Calculated properties

Within r²SCAN, a neutral La vacancy in As<sub>4</sub>La<sub>2</sub>MnPt<sub>3</sub> (P-4m2, no. 115) (vs. pure elements, 30 atoms/cell) (remark: not the ground state; doubtful: it includes the strain energy of another functional's geometry) is found to have a formation energy of 3.68 eV.
GeMnSc (P4/nmm, no. 129) was studied in r²SCAN (remark: doubtful), where its elastic constant C44 equals 65.20 GPa, its Poisson's ratio (Hill average) equals 0.203, its longitudinal speed of sound in a polycrystal equals 5.852 km/s, its transverse speed of sound in a polycrystal equals 3.573 km/s and its elastic Debye temperature equals 449.4 K.
Within r²SCAN, a neutral Ga vacancy in ordered PdGa<sub>0.25</sub>Al<sub>0.75</sub> (R3, no. 146) (32-atom host supercell) is found to have a density of states within about 0.4 eV of the Fermi level of 0.340 states/eV per atom.
Within GGA-PBEsol, a sheet of Hf2SSe3 is found to have an ionization potential of 5.58 eV.
the β-SiZr (1 0 0) surface (Cmcm, no. 63) (7.5 Å thick film) was studied in HSE (remark: doubtful: it includes the strain energy of another functional's geometry), where its surface energy equals 2.51 J/m².
Within r²SCAN+D3(BJ), As substituting for S (site 4 of 6) in HfSnS3Se (P3m1) (1 in 18) (remark: doubtful: the moment doesn't fit the electron count, so bands are partly filled on this k-mesh) is found to have a net spin moment of the cell of 0.824 μB and a largest spin moment on one atom of 0.286 μB.
Within SevenNet-0 (machine-learned potential), Ti2TaNbO8 (Immm) is found to have a lowest optical phonon at the zone centre (negative if imaginary) of 83.01 cm⁻¹.
Within GGA-PBEsol, As<sub>3</sub>Ba (C2/m, no. 12) is found to have a bulk modulus of 40 GPa.
Within r²SCAN+D3(BJ)-ATM, the Ca<sub>5</sub>O<sub>6</sub>Sr (0 1 0) surface (C2/m, no. 12) (5.1 Å thick film) is found to have an electron affinity of 1.67 eV.
Within r²SCAN, the AuPd<sub>3</sub>Sb<sub>8</sub> (0001) surface (R-3, no. 148) (11.3 Å thick film) is found to have a mean distance to the nearest neighbour of 2.702 Å, a distance between the film's outermost nuclei of 10.66 Å and a shortest distance between two atoms of 2.635 Å.
Within r²SCAN+SOC, the AgBiIn (0 0 1) surface (Immm, no. 71) (17.6 Å thick film) (remark: doubtful: it includes the strain energy of another functional's geometry) is found to have a surface energy of 0.52 J/m².
Within SOGGA, a thin film exposing the (110) face of PtTa (approximately 9 Å in thickness, {11-22}-oriented with respect to the parent hexagonal axes) is found to have a work function of 4.45 eV.